Computed values

When Si5O7Cl6 (space group C2) is calculated with r²SCAN, the density is 1.93 g cm⁻³, the energy relative to competing phases is 11 meV atom⁻¹ and the energy of cohesion is 5.19 eV atom⁻¹.

When NaZnPO4 (space group Cmcm) is calculated with GGA-PBEsol, the density is 3.71 g cm⁻³.